[PET-OMAD-S (machine-learned potential)] Mo2SeTe3, 2D form, uniaxial strain of +0.5% parallel to the shortest primitive vector: E_strain = 0.294 meV atom⁻¹, uniaxial stress (tension positive) = 0.506 N/m